Simulation summary

wurtzite ZnO (P63mc), Si on Zn's site next to a vacancy of Zn, charge +2, spin 1, about Cs symmetry, nucleus: Zn with 4 O at 1.94 to 2.00 Å, 2.0 Å from the atom with the most spin, mean of 2 alike, the higher in isotropic coupling's size of 2 such by DD-PBE0 on HSE06 geometries (remark: the isotropic part lacks core polarization) -> isotropic hyperfine coupling constant of ⁶⁷Zn -10.2 MHz, b(⁶⁷Zn) (hyperfine convention A∥ = a + 2b) -1.07 MHz
ZnGaInO4 (P2/m, no. 10), vanadium dopant on a Ga site, Ga and Zn ordered in rows, charge +1, spin 1/2, about Cs symmetry, nucleus: Zn with 4 O at 1.96 to 2.02 Å, 3.25 Å from the atom with the most spin, mean of 2 alike by DD-PBE0 on HSE06 geometries (remark: the isotropic part lacks core polarization) -> isotropic hyperfine coupling constant of ⁶⁷Zn 5.66 MHz, b(⁶⁷Zn) (hyperfine convention A∥ = a + 2b) 0.25 MHz